rev-vdW-DF2 gives the reaction Mo(CH2CHCH2)Cp(CO)2* → Mo(cyclo[CCHCHCHCH])(CH2CHCH2)(CO)2* + H* on Mo(321) (remark: a lower path, on which other bonds change too, may exist; the barrier may be far too high, as the path may not begin at the reactant's lowest pose) a r(C···H) of the scissile bond in the transition structure of 1.53 Å, a rigid-slab imaginary frequency at the first-order saddle point, given as a positive number of 1013 cm⁻¹, a net Bader charge on the adsorbate in the activated complex of -2.81 e and a ZPE(TS) − ZPE(reactant state) of -0.03 eV.
rev-vdW-DF2 gives the reaction (MeCp)* + O* → cyclo[C(CH2)CHCHCHCH]* + OH* on Ru(0001) a r(C···H) of the scissile bond in the transition structure of 1.38 Å, a H-O separation at the saddle point for the nascent bond of 1.35 Å, a rigid-slab imaginary frequency at the first-order saddle point, given as a positive number of 1369 cm⁻¹, a net Bader charge on the adsorbate in the activated complex of -1.06 e and a ZPE(TS) − ZPE(reactant state) of -0.14 eV.
rev-vdW-DF2 predicts that the reaction CH3CHCH2* → CH2CHCH2* + H* on Rh(111) has a r(C···H) of the scissile bond in the transition structure of 1.34 Å, a rigid-slab imaginary frequency at the first-order saddle point, given as a positive number of 373 cm⁻¹, a net Bader charge on the adsorbate in the activated complex of -0.02 e and a ZPE(TS) − ZPE(reactant state) of -0.13 eV.
rev-vdW-DF2 predicts that the step in which adsorbed CH$_2$CHC and adsorbed O react to give adsorbed CHCHC and adsorbed OH on Ir(111) has a r(C···H) of the scissile bond in the transition structure of 1.37 Å, a H-O separation at the saddle point for the nascent bond of 1.25 Å, a rigid-slab imaginary frequency at the first-order saddle point, given as a positive number of 1497 cm⁻¹, a net Bader charge on the adsorbate in the activated complex of -0.99 e and a ZPE(TS) − ZPE(reactant state) of -0.15 eV.